Simulation summary

Compound; System; experiment; Theory; Result
fluorite-type PtSn2; +3% strain along [111], no Poisson relaxation; -; r2SCAN meta-GGA; "density of states within about 0.2 eV of the Fermi level 0.330 states/eV per atom; mean Fermi velocity 9.201 10⁵ m/s; Drude plasma energy (mean over directions) 5.917 eV; Drude plasma energy (in the basal plane) 5.887 eV; Drude plasma energy (along c) 5.978 eV; resistivity times mean free path, ρλ (mean over directions) 14.24 10⁻¹⁶ Ω m²"
defect chalcopyrite ZnAl2Se4; -; band gap = 3.5 eV (single crystal, 298 K); DFT (PBEsol); calculated smallest direct gap 2.192 eV